Calculated properties

compound, symmetry, case, functional, remark, average electron effective mass [m₀]
As₂SO₂, No. 5, "(001) biaxial strain, ε = +3%", HSE06+D3, -, 0.88
Mg₄Te₂I₃Br, No. 8, -, rVV10, doubtful, 0.33
strontium dioxide (SrO₂), No. 15, "+1.5% shear, axes [010] and [001]", r²SCAN, doubtful: the differences between the cells may be largely numerical noise or rounding, 1.05
CuAlF₄, No. 215, at 4 gigapascals, GGA-PBEsol, -, 0.52
MgSn₂Br₆, No. 12, -, HLE17, -, 0.68
AgAlSe₂O₈, No. 12, at 6 gigapascals, r²SCAN, -, 0.47
Sr₂CuGaO₃S, No. 129, "+3.6% shear, axes [001] and [110]", r²SCAN, -, 0.30
MgSc₂SnN₄, No. 25, -, TM, -, 0.18
Rb2GeBr2I2, I4/mmm, "+2% biaxial strain in the (001) plane, other dimensions held", LAK, -, 0.24
Nb₂Co₂GaBi, No. 122, -, HSE, doubtful, 0.92
delafossite silver indium oxide, -, -, GAM, -, 0.24
Ta2SnO6, C2/m, -2.4% biaxial strain in the (001) plane, GGA-PBEsol, -, 0.90
Pb₂H₂Cl₄, No. 14, -, rVV10, -, 0.64
Na₂FeC₅N₆H₄O₃, No. 58, "-3% biaxial strain parallel to (001), zero out-of-plane strain", HSE, -, 8.87
In₄TeS₃, No. 4, -, GGA-PBEsol, doubtful: it relaxed to a cell whose proportions differ from the given one's by over 8%, 0.23
sulphur (S), No. 15, "+3% shear, axes [010] and [001]", r²SCAN, -, 0.55